Crystal & Symmetry & Method & ΔEf [eV per atom] & measured \\
\hline
hexagonal MoSe & P63/m & r2SCAN & -0.50 & Mo6Se6 (phase not stated): formation enthalpy = -478.4 kJ/mol, or -0.4132 eV/atom (298 K, fluorine combustion calorimetry) \\